Computed values

second transition state in the aqueous cleavage of the Si-O bond of Si(OH)3-OSiH3 (a cluster model of SiO2) by two HF, 3 further explicit waters, etchant at 1 mol/L, its parts already together, associative path; at this point: 3 H transfers / ωB97M-V/SMD//B3LYP-D4 / Si-O Wiberg bond order (bond to the leaving group): 0.42 / intrinsic atomic orbital charge on the central Si: 1.92 e / intrinsic atomic orbital charge on the leaving O: -0.91 e
fourth transition state in the aqueous cleavage of the Si-O bond of SiF3-OSi(OH)3 (a cluster model of SiO2) by water, 3 further explicit waters, in pure water, associative path; at this point: Si-O breaks / ωB97M-V/SMD//B3LYP-D4 / Si-O Wiberg bond order (bond to the leaving group): 0.23 / intrinsic atomic orbital charge on the central Si: 2.06 e / intrinsic atomic orbital charge on the leaving O: -0.88 e
first transition state for Si-O bond cleavage by F⁻ in the SiO2 cluster model Si(OH)3-OSi(OH)3 in water, no further explicit waters, etchant at 1 mol/L, associative path; at this point: Si-F forms / ωB97M-V/SMD//B3LYP-D4 / Si-O Wiberg bond order (bond to the leaving group): 0.67 / intrinsic atomic orbital charge on the central Si: 1.92 e / intrinsic atomic orbital charge on the leaving O: -1.03 e / Si-F Wiberg bond order (forming bond): 0.24
Si-O scission intermediate (SiO2 model cluster: Si(OSiH3)3-OSiH3, etchant: F⁻, solvent: water), 3 further explicit waters, etchant at 1 mol/L, associative path; at this point: adduct / ωB97M-V/SMD//B3LYP-D4 / Si-O Wiberg bond order (bond to the leaving group): 0.52 / intrinsic atomic orbital charge on the central Si: 1.88 e / intrinsic atomic orbital charge on the leaving O: -1.00 e / Si-F Wiberg bond order (new bond): 0.46
third transition state in the aqueous cleavage of the Si-O bond of SiF3-OB(OH)3⁻ (a cluster model of borosilicate glass) by HF, 3 further explicit waters, etchant at 1 mol/L, associative path; at this point: Si-O forms / ωB97M-V/SMD//B3LYP-D4 / Si-O Wiberg bond order (bond to the leaving group): 0.58 / intrinsic atomic orbital charge on the central Si: 2.05 e / intrinsic atomic orbital charge on the leaving O: -0.76 e / Si-O Wiberg bond order (forming bond): 0.06
third transition state in the aqueous cleavage of the Si-O bond of SiF2-O in the ring SiF2O(SiH2O)2 (a cluster model of strained SiO2) by water, 3 further explicit waters, in pure water, associative path; at this point: Si-O breaks and H transfer / ωB97M-V/SMD//B3LYP-D4 / Si-O Wiberg bond order (bond to the leaving group): 0.39 / intrinsic atomic orbital charge on the central Si: 1.97 e / intrinsic atomic orbital charge on the leaving O: -0.93 e
first transition state in the aqueous cleavage of the Si-O bond of Si(OH)2F-OSiH3 (a cluster model of SiO2) by acetic acid, 3 further explicit waters, etchant at 1 mol/L, associative path; at this point: Si-O forms and 2 H transfers / ωB97M-V/SMD//B3LYP-D4 / Si-O Wiberg bond order (bond to the leaving group): 0.71 / intrinsic atomic orbital charge on the central Si: 1.94 e / intrinsic atomic orbital charge on the leaving O: -1.02 e / Si-O Wiberg bond order (forming bond): 0.38
second transition state in the aqueous cleavage of the Si-O bond of Si((CH2)3NH2)(OH)2-OSiH3 (a cluster model of a low-k film or a silane's monolayer) by HF with H3O⁺, 3 further explicit waters, etchant at 1 mol/L, its parts already together, associative path; at this point: H transfer / ωB97M-V/SMD//B3LYP-D4 / Si-O Wiberg bond order (bond to the leaving group): 0.41 / intrinsic atomic orbital charge on the central Si: 1.82 e / intrinsic atomic orbital charge on the leaving O: -0.93 e